Calculated properties

* YScAlInN4 (Pmm2): DFT-PBEsol (remark: doubtful: the cell and its end members may not have kept one structure) alloy formation enthalpy from the Pmm2 parent compounds YScIn2N4 and YScAl2N4 20.33 meV/atom